Al(CH3)3 on F-precovered Ru(0001) (11.8 F/nm²), surface cell area 1.02 nm²
functional: RPBE//rev-vdW-DF2
remark: the same calculation in rev-vdW-DF2 missed its lab check on clean surfaces; it may split as it lands; an adsorbed state may be short-lived; it binds differently on the clean surface
change in adsorption energy from the clean surface (positive if weaker): 0.68 eV

HCOO on ethylbenzene-modified Mo(321) (1.2 ethylbenzene molecules nm⁻²), 1.67 nm² cell, PhEt: ethylbenzene
functional: optB88-vdW//rev-vdW-DF2
remark: the same calculation in rev-vdW-DF2 missed its lab check on clean surfaces; the clean surface's cell may differ in width
change in adsorption energy from the clean surface (positive if weaker): -0.05 eV

H2O adsorbed on Rh(211) precovered with 1.7 (EtCp) per nm², 1.78 nm² cell
functional: rev-vdW-DF2
remark: this method missed its lab check on clean surfaces; the clean surface's cell may differ in width
change in adsorption energy from the clean surface (positive if weaker): 0.05 eV

(CH3)3CNH2 adsorbed on the Ir(111) surface precovered with 7.8 × 10^14 NH/cm², surface cell area 1.03 nm²
functional: optB88-vdW//rev-vdW-DF2
remark: the same calculation in rev-vdW-DF2 missed its lab check on clean surfaces; the layer has a lower arrangement that the search missed; it binds differently on the clean surface
change in adsorption energy from the clean surface (positive if weaker): 0.87 eV